DFT results

| Compound | Space group | Case | Method | Oxygen adsorption energy calculated with the RPBE functional [eV] |
|---|---|---|---|---|
| hexagonal Hg3Rh2Sc3 | P-62m | (11-21) surface | RPBE | -1.61 |